compound; case; method; attack angle relative to the bond to the leaving group [°]
first transition state in the wet etching of Y2O3 by F⁻(aq), modeled as Y-O bond breaking in the Y(OH)2(H2O)-OY(OH)2(H2O) cluster; "3 further explicit waters, etchant at 1 mol/L, a path on which the metal first binds the new group; at this point: Y-F forms"; B3LYP-D4/C-PCM; 74